Calculated properties

DFT-PBEsol run on Cu₃AgO₄ in Pmmm, orthorhombic finished: elastic-constant Debye temperature TD = 254.9 K
DFT-PBEsol run on Al₂SiSe in I-42d, tetragonal finished: elastic-constant Debye temperature TD = 383.2 K
DFT-PBEsol run on Ca2RuSi2 in C2/m finished: elastic-constant Debye temperature TD = 409.2 K
DFT-PBEsol run on Hf₂TaMoSi₂ in Pmc2₁, orthorhombic finished: elastic-constant Debye temperature TD = 412.6 K
PET-MAD-S 1.6 (machine-learned potential) run on PbCdSn₂SeS₃ in Cm, monoclinic finished: elastic-constant Debye temperature TD = 209.8 K
DFT-r2SCAN run on KNaBeGeCl6 in R3 finished: elastic-constant Debye temperature TD = 166.3 K
DFT-PBEsol run on Sr₂MgSb₂ in Cmc2₁, orthorhombic finished: elastic-constant Debye temperature TD = 216.2 K
PET-OMAD-S (machine-learned potential) run on Ga₆NP₄As in R3, rhombohedral finished: elastic-constant Debye temperature TD = 400.0 K
DFT-HSE06 run on Mo₂RhCo in Pmmm, orthorhombic finished: elastic-constant Debye temperature TD = 509.2 K
PET-OMAD-S (machine-learned potential) run on LiBa₂Sr₂B₃N₆ in Fmmm, orthorhombic finished: elastic-constant Debye temperature TD = 410.5 K
PET-OMat-S+D3(BJ) (machine-learned potential) run on GaAlPSb in P2/m, monoclinic finished: elastic-constant Debye temperature TD = 268.3 K
DFT-r2SCAN run on Zr₂CoNiBi₂ in P-4m2, tetragonal finished: elastic-constant Debye temperature TD = 304.1 K
DFT-r2SCAN run on ordered Mg₀.₅Cd₀.₅Te in Cm, monoclinic finished: elastic-constant Debye temperature TD = 176.2 K
DFT-r2SCAN run on LaAuGa₂ in Cmcm, orthorhombic finished: elastic-constant Debye temperature TD = 256.8 K
DFT-PBEsol run on PdAg₂GaF₆ in P-1, triclinic finished: elastic-constant Debye temperature TD = 238.4 K
PET-OMat-S (machine-learned potential) run on HfNbCoGe₂ in C2/m, monoclinic finished: elastic-constant Debye temperature TD = 350.3 K
DFT-PBEsol run on RuRh₂Pt in I4/mmm, tetragonal finished: elastic-constant Debye temperature TD = 479.1 K
DFT-HSE06 run on YSi in Cmcm finished: elastic-constant Debye temperature TD = 460.5 K
DFT-r2SCAN run on CsRbCu₂F₆ in I422, tetragonal finished: elastic-constant Debye temperature TD = 276.7 K
DFT-HSE06 run on LuScGe₂ in Pm, monoclinic finished: elastic-constant Debye temperature TD = 349.6 K
DFT-r2SCAN run on CuInTeS in P1, triclinic finished: elastic-constant Debye temperature TD = 231.6 K
DFT-r2SCAN run on HfZr₂Ru₃Co₃Al₃ in Imm2, orthorhombic finished: elastic-constant Debye temperature TD = 482.7 K
DFT-r2SCAN run on K₂HfH₄F₂ in Amm2, orthorhombic finished: elastic-constant Debye temperature TD = 379.1 K
DFT-PBEsol run on GdScO₃ (gadolinium scandate) in Pnma, orthorhombic finished: elastic-constant Debye temperature TD = 510.2 K
MACE-MPA-0 (machine-learned potential) run on BaMoWO₆ in P312, trigonal finished: elastic-constant Debye temperature TD = 274.6 K
DFT-PBEsol run on Ti₃Ta₃GeSi₂ in P-62m, hexagonal finished: elastic-constant Debye temperature TD = 412.8 K
DFT-PBEsol run on Y₂PdGa in P4/mmm, tetragonal finished: elastic-constant Debye temperature TD = 264.8 K
MACE-MPA-0 (machine-learned potential) run on SrPbCu₄O₆ in C2/m, monoclinic finished: elastic-constant Debye temperature TD = 315.3 K
DFT-PBEsol run on MoB (molybdenum monoboride) in Pnma, orthorhombic finished: elastic-constant Debye temperature TD = 635.0 K; vs measured: MoB (phase not stated): Debye temperature = 553 K (calorimetric, low-temperature specific heat)
rigid-ion Morse (force field) run on SnSiO4 in P63 (remark: doubtful) finished: elastic-constant Debye temperature TD = 359.5 K
DFT-r2SCAN run on Zn₂Ge₂P₃As in C2, monoclinic finished: elastic-constant Debye temperature TD = 413.3 K
DFT (LDA) run on Fe₆AlGaSi₄ in P6/mmm, hexagonal finished: elastic-constant Debye temperature TD = 602.8 K